First-principles data

Within mBJ, Bi_{Si} in Ge3Si3N8 (space group R3, No. 146) (1 in 6) is found to have a total spin moment per cell of 1 μ_B and a maximum site-projected spin moment of 0.257 μ_B. B_{C} in cubic diamond (carbon) (1 in 32) was studied in r2SCAN+D3(BJ) (remark: doubtful), where its total spin moment per cell equals 0.000 μ_B and its maximum site-projected spin moment equals 0.000 μ_B. Within mBJ, a neutral N interstitial in Ge3N4 (space group I-43d) (28-atom cell) is found to have a total spin moment per cell of 1 μ_B and a maximum site-projected spin moment of 0.415 μ_B. As_{C} in Ti2CO2 (space group I-4m2, No. 119) (1 in 5) was studied in r2SCAN+rVV10 (remark: doubtful: the moment doesn't fit the electron count, so bands are partly filled on this k-mesh), where its total spin moment per cell equals 0.852 μ_B and its maximum site-projected spin moment equals 0.082 μ_B. Within RPBE, Mg_{In} in cubic indium(III) arsenide (space group F-43m, No. 216) (25% Mg) (remark: doubtful: a missing or small moment may come from starting with too little spin, or none) is found to have a total spin moment per cell of 0.000 μ_B and a maximum site-projected spin moment of 0.000 μ_B. Within PBE, Ag_{Zn} in magnesium zinc oxide (MgZnO2) (space group P3m1, No. 156) (1 in 9) is found to have a total spin moment per cell of 0.998 μ_B and a maximum site-projected spin moment of 0.274 μ_B. Within PBEsol, P_{O} in sinoite (disilicon dinitride oxide) (25% P) is found to have a total spin moment per cell of 1 μ_B and a maximum site-projected spin moment of 0.343 μ_B. Within PBE+D3(BJ), Au_{Mg} in MgAl2SiO6 (space group P-3m1, No. 164) (1 in 4) is found to have a total spin moment per cell of 1 μ_B and a maximum site-projected spin moment of 0.486 μ_B. Within PBEsol, V_{Cd}^{×} (site 6 of 6) in Cd3Se2Te (space group P3m1, No. 156) (36-atom cell) (remark: doubtful) is found to have a total spin moment per cell of 0.335 μ_B and a maximum site-projected spin moment of 0.040 μ_B. Within PBE, V_{Mg}^{×} (site 2 of 2) in Mg4GeSiO8 (space group P3m1, No. 156) (28-atom cell) is found to have a total spin moment per cell of 2 μ_B and a maximum site-projected spin moment of 0.296 μ_B. Within SCAN, Ti_{Ba}^{×} in tetragonal barium titanium oxide (40-atom cell) (remark: doubtful: the moment doesn't fit the electron count, so bands are partly filled on this k-mesh) is found to have a total spin moment per cell of 0.958 μ_B and a maximum site-projected spin moment of 0.839 μ_B. Within PBEsol, a neutral Si-on-Ru antisite in FeSi-type RuSi (space group P213) (32-atom cell) (remark: doubtful) is found to have a total spin moment per cell of 0.387 μ_B and a maximum site-projected spin moment of 0.037 μ_B. Within r2SCAN, V_{Pd}^{×} in palladium copper oxide (PdCu2O4) (space group C2/c, No. 15) (28-atom cell) (remark: doubtful: the moment doesn't fit the electron count, so bands are partly filled on this k-mesh) is found to have a total spin moment per cell of 0.991 μ_B and a maximum site-projected spin moment of 0.269 μ_B. Within r2SCAN+rVV10, V_{Ga}^{×} in GaAl2BN4 (space group Pm, No. 6) (32-atom cell) is found to have a total spin moment per cell of 2.999 μ_B and a maximum site-projected spin moment of 0.564 μ_B. Si_{B} in w-boron nitride (1 in 18) was studied in PBEsol (remark: doubtful), where its total spin moment per cell equals 0.183 μ_B and its maximum site-projected spin moment equals 0.007 μ_B. F_{O} (2-fold site) in BaSr2MgGe2O8 (space group P-3m1, No. 164) (1 in 16) was studied in LDA (remark: doubtful), where its total spin moment per cell equals 0.125 μ_B and its maximum site-projected spin moment equals 0.047 μ_B. Within PBEsol, V_{Zr}^{×} in cerium zirconium sulfide (Ce2ZrS6) (space group P-3m1, No. 164) (36-atom cell) is found to have a total spin moment per cell of 2 μ_B and a maximum site-projected spin moment of 0.328 μ_B. Within PBEsol, a neutral N vacancy (next to 3 Si) in HfSi5N8 (space group I-4) (28-atom cell) is found to have a total spin moment per cell of 1 μ_B and a maximum site-projected spin moment of 0.173 μ_B. Within PBE, a neutral Ga vacancy (site 1 of 2) in InGaAlP3 (space group P3m1) (36-atom cell) (remark: doubtful: the moment doesn't fit the electron count, so bands are partly filled on this k-mesh) is found to have a total spin moment per cell of 1.232 μ_B and a maximum site-projected spin moment of 0.168 μ_B. Within r2SCAN, V_{Ge}^{×} in GeSi2N4 (space group Imma, No. 74) (56-atom cell) is found to have a total spin moment per cell of 4 μ_B and a maximum site-projected spin moment of 0.508 μ_B. Within PBEsol, a neutral O vacancy in NaVO2 (space group C2/m) (under +1.5% of biaxial strain in the (001) plane ({0001} on the underlying hexagonal axes), 36-atom cell) (remark: not the ground state; doubtful) is found to have a total spin moment per cell of 18 μ_B. Within r2SCAN+D3(BJ)-ATM, H_{i}^{×} in wurtzite germanium carbide (48-atom cell) is found to have a total spin moment per cell of 1 μ_B and a maximum site-projected spin moment of 0.071 μ_B. Within LDA, Se_{Sb} in lithium calcium antimonide (LiCaSb) (space group P4/nmm, No. 129) (under +1% of biaxial strain in the (001) plane (on the ordered crystal's own axes), 1 in 8) (remark: doubtful) is found to have a total spin moment per cell of 0.003 μ_B and a maximum site-projected spin moment of 0.000 μ_B. Within PW91, Te_{I} in Na3Cl2I (space group P-3m1, No. 164) (under +2.4% of biaxial strain in the (0001) plane (on the ordered crystal's own axes), 1 in 4) (remark: doubtful: the moment doesn't fit the electron count, so bands are partly filled on this k-mesh) is found to have a total spin moment per cell of 0.778 μ_B and a maximum site-projected spin moment of 0.547 μ_B. A neutral Ga vacancy (site 1 of 4) in Ga2AlN3 (space group P3m1) (48-atom cell) was studied in PBEsol (remark: doubtful), where its total spin moment per cell equals 2.998 μ_B. V_{W}^{×} (6-fold site) in copper gallium tungsten oxide (CuGaW2O8) (space group P2, No. 3) (24-atom cell) was studied in PBEsol, where its total spin moment per cell equals 2 μ_B and its maximum site-projected spin moment equals 0.389 μ_B. C_{N} (site 2 of 4) in alpha-silicon nitride (1 in 16) was studied in revTPSS (remark: doubtful), where its total spin moment per cell equals 0.996 μ_B. Within r2SCAN, a neutral N vacancy in Li3N (space group P6/mmm) (32-atom cell) (remark: doubtful) is found to have a total spin moment per cell of 0.958 μ_B. V_{Co}^{×} in B2 CoFe (space group Pm-3m, No. 221) (32-atom cell) was studied in PBEsol, where its total spin moment per cell equals 69.14 μ_B and its maximum site-projected spin moment equals 2.742 μ_B. A neutral Si vacancy (site 1 of 2) in SiO2 (space group P213) (24-atom cell) was studied in r2SCAN, where its total spin moment per cell equals 4 μ_B. Within PBE, Zr_{Ga} in aluminum gallium oxide (Al3GaO6) (space group R3, No. 146) (1 in 4) (remark: doubtful: the moment doesn't fit the electron count, so bands are partly filled on this k-mesh) is found to have a total spin moment per cell of 0.639 μ_B and a maximum site-projected spin moment of 0.428 μ_B. V_{Zn}^{×} (site 1 of 2) in magnesium zinc oxide (MgZn3O4) (space group Amm2, No. 38) (32-atom cell) was studied in PBE, where its total spin moment per cell equals 1.91 μ_B and its maximum site-projected spin moment equals 0.299 μ_B.